Computed values

Task: estimate the r2SCAN result for a (111)-oriented surface of Al1 Zr3 (Pm-3m).
Answer: γ_surf 1.8 J/m^2